DFT results

According to r²SCAN+rVV10, TaC(100) [Fm-3m]/Ta(110) [Im-3m] has an ideal work of separation (W_sep) of 4.34 J/m^2, a shortest interatomic distance across the interface of 2.15 Å and a contact potential V_c of -1.21 eV. According to r²SCAN+rVV10, PtS(110) [P4_2/mmc]/Mg2SiO4(100) [Pnma] has an ideal work of separation (W_sep) of 1.53 J/m^2, a shortest interatomic distance across the interface of 2.22 Å and an interfacial dipole of 3.05 eV. At the r²SCAN+rVV10 level, TaO2(100) [P4_2/mnm]/Hf(0001) [P6_3/mmc] shows an ideal work of separation (W_sep) of 3.32 J/m^2, a shortest interatomic distance across the interface of 1.97 Å and a contact potential V_c of 0.24 eV. According to r²SCAN+rVV10, the interface between Sc(0001) and B-terminated aluminium diboride-type HfB2(0001) has a separation work of 7.52 J/m^2, a work of adhesion W_ad (at most 2γ_metal) of 3.00 J/m^2, an equilibrium wetting angle θ_eq of 0 degrees and a metal–substrate distance of 1.70 Å. According to r²SCAN+rVV10, AuSn4(010) [Ccce]/SrS(100) [Fm-3m] (remark: this method failed a lab check: work of separation) has an ideal work of separation (W_sep) of 0.51 J/m^2. At the r²SCAN+rVV10 level, ZnSe(110) [F-43m]/AlInAs2(100) [P-4m2] [zincblende (110)], lattice match 3 shows an ideal work of adhesion of 0.59 J/m^2, a shortest interatomic distance across the interface of 2.39 Å and an interfacial dipole of -0.09 eV. At the r²SCAN+rVV10 level, Fm-3m Co2FeAl(100) on Pnma SrRuO3(010) shows an ideal work of separation (W_sep) of 4.38 J/m^2, a shortest interatomic distance across the interface of 1.80 Å and a contact potential V_c of -0.69 eV. At the r²SCAN+rVV10 level, CuZn(110) on N-ended Ta2N(−12−11) (ε-Fe2N structure) shows a separation work of 2.63 J/m^2, a work of adhesion W_ad (at most 2γ_metal) of 2.63 J/m^2, an equilibrium wetting angle θ_eq of 51 degrees and a metal–substrate distance of 1.40 Å. At the r²SCAN+rVV10 level, Fm-3m Rh(111) on R-3m Bi(0001) shows an ideal work of separation (W_sep) of 1.72 J/m^2, a shortest interatomic distance across the interface of 2.77 Å and a contact potential V_c of 1.17 eV. According to r²SCAN+rVV10, BaBiO3(20-1) [C2/m]/PtS2(0001) [P-3m1] has an ideal work of separation (W_sep) of 0.35 J/m^2, a shortest interatomic distance across the interface of 3.11 Å and an interfacial dipole of -1.61 eV. According to r²SCAN+rVV10, TaTe4(100) [P4/mcc]/SrSiO3(10-1) [C2/c] (remark: this method failed a lab check: work of separation) has an ideal work of separation (W_sep) of 0.36 J/m^2. According to r²SCAN+rVV10, AlP(110) [F-43m]/AlAs(110) [F-43m] has an ideal work of adhesion of 2.11 J/m^2, a shortest interatomic distance across the interface of 2.38 Å and an interfacial dipole of 0.01 eV.